r2SCAN+U gives silver cobalt fluoride (AgCoF5) (C2/m) (remark: has imaginary modes; without LO-TO splitting) a top zone-centre optical mode of 553 cm^-1. DFT (r2SCAN) gives SrYCuSeS2 (Cmcm) (remark: without LO-TO splitting) a top zone-centre optical mode of 285 cm^-1. r2SCAN+rVV10 predicts that In8Te12S3 (C2/c) (remark: has imaginary modes; without LO-TO splitting) has a top zone-centre optical mode of 305 cm^-1. DFT (r2SCAN) predicts that ordered Mg0.75Hg0.25S (P-43m) (remark: without LO-TO splitting) has a top zone-centre optical mode of 345 cm^-1. DFT (r2SCAN) gives PdSnS (Pca21) (remark: without LO-TO splitting) a top zone-centre optical mode of 318 cm^-1. DFT (r2SCAN) gives silver copper fluoride (AgCu3F7) (P-1) (remark: without LO-TO splitting) a top zone-centre optical mode of 485 cm^-1. r2SCAN+U gives potassium chromium oxide (KCr3O8) (C2/m) (remark: without LO-TO splitting) a top zone-centre optical mode of 1034 cm^-1. DFT (r2SCAN) gives L21 AlMnCo2 (remark: without LO-TO splitting) a top zone-centre optical mode of 357 cm^-1.